Simulation summary

Li3Al2Nb3O12 (#146) / at 0 K, r2SCAN / max. clamped EO coefficient rij: 25.79 pm/V / constant-strain EO figure of merit n³r in the most favorable direction: 263.6 pm/V / max. n³r^S/ε (ε parallel to the field): 6.44 pm/V
LiBaPO4 (P31c) / at 0 K, r2SCAN / max. clamped EO coefficient rij: 2.27 pm/V / constant-strain EO figure of merit n³r in the most favorable direction: 10.3 pm/V / max. n³r^S/ε (ε parallel to the field): 1.19 pm/V